## zinc blende Al0.75Sc0.25N with Ca on 8.33% of the cation sites and Ti on 8.33% of the cation sites, stress-free, one quasi-random Al28Sc12Ti4Ca4N48 cell
r2SCAN+rVV10 results
effective coordination number of Ti: 3.9
mean bond length of Ti: 1.927 Å
effective coordination number of N: 3.7
mean bond length of N: 1.955 Å